We ran r²SCAN+U+rVV10 on FeClF6 in P2_1 and found that its average QTAIM charge of Fe is 2.16 e, its average QTAIM charge of Cl is 1.36 e and its average QTAIM charge of F is -0.59 e.
We ran r²SCAN+rVV10 on TlCe4S8 in C2/m and found that its average QTAIM charge of Tl is 0.66 e, its average QTAIM charge of Ce is 1.96 e and its average QTAIM charge of S is -1.06 e.
We ran DFT (r2SCAN) on NiZnGa4 in P4/mcc and found that its average QTAIM charge of Ni is -0.54 e, its average QTAIM charge of Zn is -0.09 e and its average QTAIM charge of Ga is 0.16 e.
We ran DFT (r2SCAN) on padmaite (BiPdSe) and found that its average QTAIM charge of Bi is 0.72 e, its average QTAIM charge of Pd is -0.17 e and its average QTAIM charge of Se is -0.55 e.